{"compound": "Ca2Pd3Cu", "space_group": "R-3m", "system": "(01-12) surface", "method": "r2SCAN meta-GGA", "surface energy σ [J/m²]": 1.1}
{"compound": "orthorhombic ScZr2Sb", "space_group": "Cmcm", "method": "r2SCAN meta-GGA", "bulk modulus [GPa]": 86}
{"compound": "NbAsTe", "space_group": "Immm", "system": "interstitial O", "method": "r2SCAN meta-GGA", "binding energy of an extra oxygen atom to the host lattice [eV]": 1.45, "partial atomic volume of a single added O atom [Å^3]": 13.8, "change in total magnetization of the cell upon insertion of one O atom [Bohr magnetons]": 0.00}
{"compound": "(110)-oriented monoclinic BaSn3S4 surface", "space_group": "Pm", "method": "r2SCAN meta-GGA", "remark": "perhaps lowered by a distortion", "surface energy σ [J/m²]": 0.3}
{"compound": "(111)-oriented orthorhombic MnCoB3 surface", "space_group": "Cmcm", "method": "r2SCAN meta-GGA", "surface energy σ [J/m²]": 2.0}
{"compound": "rhombohedral SrGa2Sb2", "space_group": "R-3m", "method": "r2SCAN meta-GGA", "magnetic moment [μB/atom]": 0.0}
{"compound": "tetragonal In4GeSb2Te", "space_group": "I-42m", "method": "r²SCAN+rVV10", "formation enthalpy [eV per atom]": -0.2}
{"compound": "cubic iridium monosilicide", "space_group": "P2_13", "method": "r2SCAN meta-GGA", "bulk modulus [GPa]": 271}